We ran DFT (PBEsol) on BiO<sub>6</sub>SbSr<sub>2</sub> (space group R3, no. 146) and found that its conduction-band effective mass is 0.97 m₀.